Computed values

Formula	Symmetry	Theory	Hole mass (harmonic mean over directions) [m_e]
SnGeSi8C10	Pm	mBJ	0.648
trigonal In<sub>2</sub>AlGaTe<sub>4</sub>	P3m1, No. 156	rSCAN	0.278